Calculated properties

[r²SCAN] monoclinic Ga₂O₃, Tc at the Ga position, Ga sublattice position coordinated by 6 O atoms, mean separation 2.00 Å, total spin magnetization 3 μB (charge state +1), 2 μB (charge state 0) (remark: the host also self-traps holes; from an extrapolated curve; such barriers missed their lab check, and real ones can be far lower): Marcus capture barrier (hole capture at charge 0) = 1.49 eV
[HSE06 ΔSCF on r²SCAN geometries] Si2N2O (Cmc21), F on O's site next to O on N's site, charge 0, atom: F with 1 Si at 1.64 Å, part of the defect (remark: such values missed their lab check, which had only other elements): core-level F 1s binding-energy shift (relative to F on O's site at charge +1) = -3.76 eV